DFT results

With r²SCAN-D4/SMD//B3LYP-D4, we obtain for the aqueous-phase hydrolysis of the Si-C linkage by H₃O⁺ in the Si(OSiH₃)₃-CH₃ cluster representing a low-κ organosilicate dielectric (3 additional explicit water molecules, 1 M etchant, direct pathway without adduct formation) (remark: this method missed its lab check; the change with temperature is unreliable; probably too high, as the hydronium must stay beside the bond) a log10 of the Eyring rate per bond in s⁻¹ (80 °C, 1 mol/L of etchant) of -17.0 and a log10 of the Eyring rate per bond in s⁻¹ (160 °C, 1 mol/L of etchant) of -13.2.
Calculations on neutral hydrolysis of the Si–C bond of the SiC or SiCO model cluster Si(OH)₂F-CH₂SiH₃ in water (+3 explicit H2O, pure H2O, associative) with PBE0-D3(BJ)/SMD//B3LYP-D4 (remark: this method missed its lab check; the change with temperature is unreliable) yield a log10 of the Eyring rate per bond in s⁻¹ (80 °C, in pure water) of -13.1 and a log10 of the Eyring rate per bond in s⁻¹ (160 °C, in pure water) of -10.0.